DFT results

r²SCAN on r²SCAN+rVV10 geometries gives a surface Mo atom (bonded to 2 O and 10 Mo, and to O of the adsorbate; 1.1 Å below the adsorbate-free surface's top heavy atom) beside intact adsorbed tBuCOOH on Mo(110) surface with a 1/2 ML (2×1) oxygen overlayer in threefold sites (surface coverage 0.89 nm⁻²) a ground-state QTAIM charge of Mo of 0.74 e and a net Bader charge of the core-ionized molybdenum atom, core-hole charge included of 0.28 e.